{"compound": "Al vacancy near the interface of Si3N4 on polar Al0.25Ga0.75N surfaces", "system": "3.9 Å into the Al0.25Ga0.75N from interface 2, the N face, (000-1), of Al0.25Ga0.75N against Si3N4, at a site bonded to 4 N", "method": "HSE06", "remark": "one site in one model; a metastable level; the defect moves or rebonds away from this site; this method missed its lab check", "trap energy E_T − E_V for the +3/+2 transition, with respect to the Al0.25Ga0.75N valence band [eV]": 1.12, "distance below the Al0.25Ga0.75N CBM of the Fermi level at which charge states +3 and +2 have equal formation energy [eV]": 2.61, "+3/+2 trap level above the valence band edge of amorphous Si3N4 [eV]": 0.69, "depth of the (+3/+2) defect level below the conduction band edge of amorphous Si3N4 [eV]": 3.76, "trap energy E_T − E_V for the +2/+1 transition, with respect to the Al0.25Ga0.75N valence band [eV]": 0.95, "distance below the Al0.25Ga0.75N CBM of the Fermi level at which charge states +2 and +1 have equal formation energy [eV]": 2.77}